With PBEsol ΔSCF on r²SCAN geometries, we obtain for the complex formed by substitutional Ge on the Zr site and substitutional Ta on the Zr site (Ge_Zr–Ta_Zr) in monoclinic ZrO2 (charge -1, atom: Ta with 7 O at 1.96 to 2.27 Å, part of the defect) (remark: such values missed their lab check, which had only other elements; the frozen core may make Ta's shifts 10 to 20% too large) a Ta 4f XPS chemical shift vs. Ta on the Zr site (q = +1) of -0.68 eV.